Simulation summary

Q: What does HSE06 give for Rb3TlF6 [I4/mmm]?
A: The calculated energy gap is 4.9 eV.

Task: estimate the r²SCAN+rVV10 result for ordered Sr$_{0.5}$Ca$_{0.5}$Sb$_{2}$ [#6].
Answer: calculated energy gap 0.0 eV

Q: What does HSE06 give for Pa$_{2}$InSe$_{6}$ [#12]?
A: The calculated energy gap is 0.0 eV.

Q: What does HSE06 give for In$_{4}$MnCdSe$_{8}$ [#81]?
A: The calculated energy gap is 2.0 eV.

Q: What does r²SCAN give for Sc2AlGe [P21/m]?
A: The calculated energy gap is 0.0 eV.

Task: estimate the HSE06 result for MoCa$_{2}$K$_{3}$O$_{6}$ [#12].
Answer: calculated energy gap 2.0 eV

Task: estimate the HSE06 result for Ta$_{2}$MgS$_{4}$ [#44].
Answer: calculated energy gap 0.5 eV

Task: estimate the HSE06 result for C$_{7}$H$_{4}$N$_{3}$OTl [#14].
Answer: calculated energy gap 2.9 eV

Q: What does r²SCAN give for ordered Ba$_{0.25}$Sr$_{0.75}$Mg$_{2}$ [#160]?
A: The calculated energy gap is 0.0 eV.

Task: estimate the HSE06 result for YTbPm$_{2}$N$_{4}$ [#10] (remark: 4f levels left out).
Answer: calculated energy gap 0.7 eV

Q: What does HSE06 give for Sm$_{2}$PmTl$_{3}$S$_{6}$ [#12] (remark: 4f levels left out)?
A: The calculated energy gap is 2.2 eV.

Task: estimate the HSE06 result for AgIn2S4 [Fd-3m].
Answer: calculated energy gap 0.0 eV

Q: What does HSE06 give for Sr2YBiO6 [R-3]?
A: The calculated energy gap is 4.0 eV.

Task: estimate the HSE06 result for C$_{12}$H$_{10}$BiI$_{3}$N$_{2}$ [#2].
Answer: calculated energy gap 2.7 eV

Task: estimate the HSE06 result for NaMgSbS3 [P21/m].
Answer: calculated energy gap 1.9 eV

Q: What does r²SCAN+rVV10 give for monocarboaluminate (Ca$_{4}$Al$_{2}$(CO$_{3}$)(OH)$_{12}$·5H$_{2}$O)?
A: The calculated energy gap is 5.2 eV.